First-principles data

compound & space group & system & method & net magnetic moment μ [μB/atom] \\
\hline
MnF₂ & #125 & - & HSE06 & 0.00 \\
GdGaO₃ & #221 & on the lattice of LaGaO3 & r²SCAN & 1.40 \\